We ran r2SCAN meta-GGA on ordered Ba0.5Sr0.5AgTeF [P4mm, #99] and found that its u_rms,∥c(Te, 298 K) is 0.122 Å, its rms vibrational amplitude of tellurium in a direction perpendicular to c at 298 K is 0.110 Å, its u_rms,∥c(F, 298 K) is 0.122 Å and its rms vibrational amplitude of fluorine in a direction perpendicular to c at 298 K is 0.116 Å. When RuTbSr2O6 [P21/c, #14] is calculated with r2SCAN meta-GGA, the mean force-constant self-term for Sr is 98 N/m, the mean force-constant self-term for Tb is 261 N/m, the mean force-constant self-term for Ru is 555 N/m and the mean force-constant self-term for O is 173 N/m. When CdZnGe2P4 [I-4] is calculated with r2SCAN meta-GGA, the closest Ge–P contact distance is 2.33 Å, the closest Zn–P contact distance is 2.39 Å and the closest Cd–P contact distance is 2.53 Å. We ran r2SCAN+rVV10 on GaAgTeS [I212121, #24] and found that its formation energy from the elements is -0.4 eV per atom.